r2SCAN+rVV10 gives perovskite CaTiO3 with 2 K for Ca and 2 Ta for Ti in 8 formula units (one quasi-random cell, stress-free, space group Cc) (remark: not checked against measurements) a mean bond length of K of 2.768 Å, a shortest bond of K of 2.554 Å, an effective coordination number of K of 10.6, a largest displacement of K from its ideal site of 0.06 Å, a mean bond length of Ca of 2.491 Å and a shortest bond of Ca of 2.330 Å.
PBEsol on HSE06 geometries predicts that Zr-site Pt in monoclinic zirconium dioxide (P2$_1$/c, no. 14) (charge -3, spin 1/2, about C1 symmetry, nucleus: O with 1 Pt at 2.03 Å and 3 Zr at 2.07 to 2.23 Å, 2.03 Å from the atom with the most spin) (remark: this charge is never the stable one) has an isotropic ¹⁷O hyperfine coupling a of -8.78 MHz, an axial ¹⁷O hyperfine coupling b (A∥ = a + 2b) of -2.64 MHz, a quadrupole coupling eQVzz/h of ¹⁷O of -3.22 MHz and a net spin on the atom (in its Voronoi cell) of 0.021 electrons.
HSE gives interstitial Ag in Al8SbAs7 (F-43m) (an ordered alloy) a distance from the Ag atom to its nearest neighbour, Al (charge +1) of 2.64 Å.
rev-vdW-DF2//r2SCAN+rVV10 predicts that β-Si$_3$N$_4$(10$\bar{1}$0) with 4.5 NH$_2$ and 4.5 NH per nm², after adsorbing 3.0 HF per nm² (1.32 nm² cell) has a shift of the vacuum level from the unmodified surface (against the potential deep in the slab) of 0.06 eV.
PBE0-D3(BJ)/SMD//B3LYP-D4 gives wet-etch acid hydrolysis of the Si-O bond of Si(CH$_2$CH$_2$CF$_3$)(OH)$_2$-OSiH$_3$ by H$_3$O⁺ in water (cluster model of a low-κ film or silane monolayer) (3 further explicit waters, etchant at 1 mol/L, associative path) (remark: this method missed its lab check; probably too high, as the hydronium must stay beside the bond) a Gibbs energy of the reactant complex relative to the separated reactants (25 °C) of 37.5 kJ/mol, a Gibbs energy of the first transition state relative to the separated reactants (Si-O forms and 2 H transfers, 25 °C) of 94.9 kJ/mol, a Gibbs energy of the intermediate relative to the separated reactants (adduct, 25 °C) of 85.6 kJ/mol, a Gibbs energy of the second transition state relative to the separated reactants (Si-O breaks and H transfer, 25 °C) of 96.3 kJ/mol and a Gibbs energy of the product complex relative to the separated reactants (25 °C) of 48.0 kJ/mol.
LC-ωPBE-D3(BJ)/SMD//B3LYP-D4 gives the aqueous cleavage of the In-As bond of In(OH)2(H2O)-AsH2 (a cluster model of InAs) by acid hydrolysis with H3O⁺ (no further explicit waters, etchant at 1 mol/L, hydrolysis) (remark: this method missed its lab check; the change with temperature is unreliable; the metal has fewer neighbors than in many solids, so may react far more easily than its film; the metal may hold too few waters; with so few waters the barrier may be far off; ωB97M-V's barriers on metals are below measured ones) a log10 of the Eyring rate per bond in s⁻¹ (80 °C, 1 mol/L of etchant) of -2.9 and a log10 of the Eyring rate per bond in s⁻¹ (160 °C, 1 mol/L of etchant) of -0.3.
r2SCAN+rVV10 predicts that the reaction Sn* + 4 F* + SiI4(g) → Sn vacancy + SnF3I(g) + SiFI3(g) at a top Sn atom (originally bonded to 5 O and 1 F) on fluorine-terminated rutile SnO$_2$(110) at 9.3 F nm⁻² (1.29 nm² cell) (remark: this method missed its lab check on which materials etch; sensitive to the slab's thickness) has an overall reaction energy per atom removed of 4.63 eV.
LAK on r2SCAN geometries gives an O atom (bonded to 1 In and 3 Zn; 3.30 Å from the defect) at interstitial H (charge -1; as a hydroxyl; nearest metals Zn at 2.5 Å, Zn at 2.6 Å, Zn at 2.6 Å, Ga at 2.7 Å and In at 2.7 Å) in non-crystalline In–Ga–Zn oxide with [In]:[Ga]:[Zn] = 2:1:3 (remark: such values missed their lab check; a learned potential made the glass; it may ionize in a larger cell; metals trap two of the electrons, and in HSE06 such forms are almost never as stable as charge +1; the sign means little, as η is near 1) a quadrupole coupling C_Q of ¹⁷O of -2.01 MHz.
LC-ωPBE-D3(BJ)/SMD//B3LYP-D4 gives the aqueous cleavage of the Zn-O bond of Zn(OH)(H2O)2-OZn(OH)(H2O)2 (a cluster model of an oxide of In, Ga, Zn or Sn, such as IGZO or ITO) by water (helped by NH3) (3 further explicit waters, etchant at 1 mol/L, hydrolysis) (remark: this method missed its lab check; the change with temperature is unreliable; the metal has fewer neighbors than in many solids, so may react far more easily than its film; the metal may hold too few waters; ωB97M-V's barriers on metals are below measured ones; forms with a further bridge, which can be much lower, were left out) a log10 of the Eyring rate per bond in s⁻¹ (80 °C, 1 mol/L of etchant) of 3.2.
ωB97M-V/SMD//B3LYP-D4 with 12 explicit outer waters and a learned potential's vibrations gives the aqueous conversion of [Fe(C6H4O2)(OH)(H2O)2]⁻ (trigonal bipyramidal, quintet, ligand bound by 2 phenolic O) to [Fe(C6H4O2)(OH)(H2O)3]⁻ (octahedral, quintet, ligand bound by 2 phenolic O) (balanced by liquid water; ligand, in any protonation state: catecholate) (remark: not checked against measurements; unsure by about 10 kJ/mol) a standard Gibbs energy change at 25 °C of 7.0 kJ/mol.
LAK on r2SCAN geometries gives an O atom (bonded to 1 In and 2 Ga; 2.62 Å from the defect) at interstitial H (charge -1; as H on metal; nearest metals In at 1.8 Å, In at 2.3 Å, Ga at 2.4 Å, Ga at 2.7 Å and Ga at 3.1 Å) in non-crystalline In–Ga–Zn oxide with [In]:[Ga]:[Zn] = 1:3:2 (remark: such values missed their lab check; a learned potential made the glass; usually not the lowest form at this charge; includes a lasting rearrangement of the glass) a quadrupole coupling C_Q of ¹⁷O of -5.53 MHz.
optB86b-vdW on r2SCAN geometries gives Ta-site Mn in Ta$_2$AlC (P6$_3$/mmc, no. 194) a magnetic moment of Mn of 2.52 μB.
optB86b-vdW on r2SCAN geometries gives dissolved Mn in niobium monocarbide (Fm$\bar{3}$m, no. 225) (rich limits set by the pure elements or spontaneous vacancies, ignoring other compounds) (remark: not checked against measurements; this route is in doubt) an equilibrium activation energy of diffusion as an interstitial, from its most stable site (Nb-rich) of 5.11 eV and an equilibrium activation energy of diffusion as an interstitial, from its most stable site (C-rich) of 5.23 eV.
r2SCAN-D4//ωB97X-D3(BJ) gives the gas-phase ion-pair formation e⁻ + Te(NMe2) → Te⁻ + NMe2⁺ (rearranged) + e⁻ (remark: not checked against measurements) a thermochemical threshold energy at 0 K of 5.85 eV.
r2SCAN on HSE06 geometries predicts that a defect pair of Al-site Mg and Al-site C in alpha-aluminum oxide (charge +2, spin 1, about C1 symmetry, nucleus: C with 3 O at 1.29 to 1.30 Å, part of the defect, 2.83 Å from the atom with the most spin) has a net spin on the atom (in its Voronoi cell) of 0.001 electrons.
PBE0-D3(BJ)/SMD//B3LYP-D4 predicts that Si-Ge bond oxidation in SiGe (modeled as a Si(OH)$_2$F-GeH$_3$ cluster) by peracetic acid (PAA) in aqueous solution (3 further explicit waters, etchant at 1 mol/L, multistep oxidation) (remark: this method missed its lab check) has a Gibbs energy of the reactant complex relative to the separated reactants (25 °C) of 17.3 kJ/mol, a Gibbs energy of the first transition state relative to the separated reactants (Si-O forms and H transfer, 25 °C) of 48.4 kJ/mol, a Gibbs energy of the intermediate relative to the separated reactants (adduct, 25 °C) of 47.1 kJ/mol, a Gibbs energy of the second transition state relative to the separated reactants (Ge-O forms, Si-Ge breaks, O-O breaks and H transfer, 25 °C) of 54.6 kJ/mol and a Gibbs energy of the product complex relative to the separated reactants (25 °C) of -444.7 kJ/mol.
RPBE gives Cl diffusion along the Σ17 (410)[001] symmetric tilt grain boundary in fcc Cu (remark: the same calculation in r2SCAN missed its lab check) a migration barrier of the pair of substitutional Cl and a vacancy on Cu sites (along [001]) of 1.09 eV, a migration barrier of the pair of substitutional Cl and a vacancy on Cu sites (along [1-40]) of 1.56 eV and a migration barrier of the Cl interstitial or interstitialcy (along [1-40]) of 1.13 eV.
r²SCAN gives a defect pair of W-site Re and Se-site Cl in 2H-tungsten diselenide (2H polytype, at the measured lattice, charge 0) a Bader charge of W (mean over 2 atoms 4.3 Å from the defect's centre) of 1.09 e, a Bader charge of Se (mean over 2 atoms 4.7 Å from the defect's centre) of -0.53 e and a Bader charge of W (one atom 5.3 Å from the defect's centre) of 1.09 e.
HSE06 ΔSCF on r2SCAN+rVV10 geometries predicts that a surface O atom (bonded to 3 Hf, and to Si of the adsorbate; 3.5 Å below the adsorbate-free surface's top heavy atom) beside intact adsorbed SiH3Cl on a-HfO$_2$ (6.7 OH/nm²) (coverage 0.84 per nm²) (remark: its lab check passed, but had no case like this; one small patch, and a learned potential made the glass; at best metastable, as a reacted form is lower) has a core-level O 1s binding energy (from the vacuum level of the adsorbate-free surface, calibrated to one measured line) of 535.28 eV and a core-level O 1s binding-energy shift (relative to the substrate's own line) of 0.93 eV.
r2SCAN+rVV10 predicts that a top Y atom (originally bonded to 5 O) carrying 1 OCH3 (the surface has 1 H on its O atoms) on bare bixbyite-type Y$_2$O$_3$(111) (1.94 nm² cell) (remark: a state may be metastable) has a Bader charge of the Y atom of 2.19 e, a total Bader charge of the ligands of -0.81 e, an outward displacement of the Y atom of -0.05 Å, a length of the Y atom's shortest bond to the surface of 2.15 Å and a number of the Y atom's remaining bonds to the surface of 4.
transition-state theory on RPBE with r2SCAN+rVV10's prefactor predicts that an isolated In adatom at the A step of stepped Al(111) (square microfacet) (remark: the same calculation in r2SCAN+rVV10 missed its lab check on barriers) has a rate per path of descending the step by a hop (25 °C) of 5.1e+09 s⁻¹, a rate per path of descending the step by a hop (100 °C) of 1.5e+10 s⁻¹ and a rate per path of descending the step by a hop (250 °C) of 4.9e+10 s⁻¹.
r2SCAN ΔSCF on r2SCAN+rVV10 geometries gives a surface Zn atom (bonded to 4 O; 1.3 Å below the adsorbate-free surface's top heavy atom; one of 2 alike) beside intact adsorbed NH3 on hydroxylated wurtzite ZnO(0001) (5.6 bridging OH/nm²) (coverage 0.92 per nm²) (remark: the slab has an unscreened polarization field; the slab's own field lowers the top's lines by roughly 0.2 eV against the substrate's; its calibration, in a metal, may not carry over; a bond of the surface opens) a core-level Zn 2p3/2 binding energy (from the vacuum level of the adsorbate-free surface, calibrated to one measured line) of 1024.48 eV.
r²SCAN gives beryllium oxide (P6$_3$mc, no. 186) (wurtzite structure, in shear on (10-10) along [-12-10], other stresses relaxed) a volume change (at 21% shear strain) of 0.0 %, a volume change (at 24.5% shear strain) of -0.1 %, a volume change (at 28% shear strain) of -0.4 %, a volume change (at 31.5% shear strain) of -0.7 % and a volume change (at 35% shear strain) of -1.2 %.
r²SCAN gives strontium and tungsten co-doped Hf$_{0.5}$Zr$_{0.5}$O$_2$, antipolar orthorhombic phase (Pbca), at 3.12% and 3.12% of cation sites, respectively (stress-free, one quasi-random Hf15Zr15SrWO64 cell) (remark: not checked against measurements) an energy relative to the polar Pca21 phase of -13.2 meV per formula unit.
TASK on r2SCAN+rVV10 geometries predicts that a PbTiO$_3$(001) slab in the tetragonal P4mm phase between two O-terminated IrO$_2$(110) contacts held at equal potential (11 cation planes thick, ending in TiO2, rutile IrO2 strained to fit the film, abrupt single-domain model) (remark: the same calculation in r2SCAN+rVV10 missed its lab check; an electrode reconstructed; a band edge is near the Fermi level in r2SCAN+rVV10, so carriers may spill into the film; includes any change in the interface's bonding) has a change in the electron barrier on polarization switching (pointing away from the electrode minus toward it) of 0.58 eV.
r2SCAN on r2SCAN+rVV10 geometries predicts that the adsorbed product of the step WF4* → WF3* + F* (earlier: WF6 dissociates at its bond to F, then the fragment gives F to the face) on bare W(110) (coverage 0.88 per nm²) (remark: the product may have lower forms) has a work function with the adsorbate of 5.68 eV.
r2SCAN molecular dynamics predicts that one impact of a neutral 50 eV Ar atom on restructured form of amorphous SiO$_2$ with F (incident along the normal, aimed at a point 0.1 Å from the highest Si atom, on a line that passes 0.89 Å from F 0.8 Å above the top and 0.10 Å from Si 0.4 Å below the top, slab at 0 K, depths below the host's highest atom, negative above it) (remark: one trajectory, not a mean; a learned potential made the glass) has a kinetic energy of the slab (at 0.8 fs) of 0.00 eV, a kinetic energy of the slab (at 5 fs) of 0.00 eV, a kinetic energy of the slab (at 9.2 fs) of 0.03 eV, a kinetic energy of the slab (at 13.6 fs) of 1.46 eV, a kinetic energy of the slab (at 18.7 fs) of 13.82 eV and a kinetic energy of the slab (at 24.7 fs) of 22.84 eV.
PBEsol ΔSCF on r2SCAN+rVV10 geometries predicts that a surface O atom (bonded to H and Ge, and to Hf of the adsorbate; level with the adsorbate-free surface's top heavy atom; one of 2 alike) beside intact adsorbed HfCl4 on OH/H-terminated Ge(100)-(2×1) (one of each per dimer, all OH on the same side of the dimer row) (coverage 0.78 per nm²) (remark: its lab check passed, but had no case like this; at best metastable, as a reacted form is lower) has a core-level O 1s binding energy (from the vacuum level of the adsorbate-free surface, calibrated to one measured line) of 536.75 eV.
RPBE on r2SCAN+rVV10 geometries predicts that a shorted capacitor of polar (Pca21) Hf0.5Zr0.5O2 (001) between Si-ended CoSi2(001) electrodes (8 cation planes thick, ordered alloy, fluorite-type CoSi2 strained to fit the film, abrupt single-domain model, polarization counted from cubic fluorite, with 1/2 H added for each outermost cation at its top interface, polarized away from the top interface) (remark: the same calculation in HSE06 missed its lab check; the electrode is strained by up to 5.1%) has an electron barrier (interface that the polarization points away from) of 1.21 eV, an electron barrier (interface that the polarization points toward) of 1.36 eV, a hole barrier (interface that the polarization points away from) of 2.91 eV and a hole barrier (interface that the polarization points toward) of 2.76 eV.
ωB97X-D3(BJ) gives the gas-phase ligand exchange Cu(Me-amd) + BH3 → CuH + BH2N(C(CH3)(NCH3))(CH3) (Me-amd: N,N'-dimethylacetamidinate) a reaction entropy at 298 K and 1 bar of -11.7 J/(mol K).
GGA-PBEsol predicts that diffusion of the interstitial N along the Σ3 (112)[1-10] symmetric tilt grain boundary in L12 Al3Sc (remark: not checked against measurements) has a migration barrier (along [1-10]) of 1.23 eV, a migration barrier (along [11-1]) of 1.72 eV, a migration barrier in the easiest direction minus the bulk's of 0.13 eV and a migration barrier in the easiest direction minus the bulk's, plus the segregation energy of -0.75 eV.
GGA-PBEsol predicts that gallium antimonide (F$\bar{4}$3m, no. 216) (in compression along [111], other stresses relaxed) has a true compressive stress (at 12% compressive strain) of 10.4 GPa, a true compressive stress (at 14% compressive strain) of 11.5 GPa and a true compressive stress (at 14.5% compressive strain) of 11.4 GPa.